SnS2 [R-3m], S vacancy, site 6c at 0 0 0.14 / r2SCAN+rVV10 with HSE06 band edges (remark: further charges may be stable) / number of singly occupied orbitals in the +2 charge state 0.00 / number of singly occupied orbitals in the +1 charge state 1 / number of singly occupied orbitals in the 0 charge state 0.00